rev-vdW-DF2 run on InGaS3 [#36], freestanding sheet, 2 layers finished: ionisation energy = 6.9 eV
HISS run on Ag2SiSe3(100) surface [#36], 18.0 Å film finished: electron affinity = 3.9 eV
r2SCAN+rVV10 run on ZrMo3S6Te2 [#156], neutral molybdenum-on-tellurium antisite (Mo_Te) (site 1 of 2), 36-atom cell, from the pure elements finished: formation energy E_f = 3.9 eV
DFT (LDA) run on ordered Zr0.5Ti0.5Si2(100) surface [#51], 7.2 Å film finished: electron work function = 4.6 eV